Computed values

1. a single Au adatom on Ta(110) under 3% of biaxial compression: r2SCAN+rVV10 (remark: this method missed its lab check on metal adatoms) adsorption energy relative to the free atom (negative = bound) -4.790 eV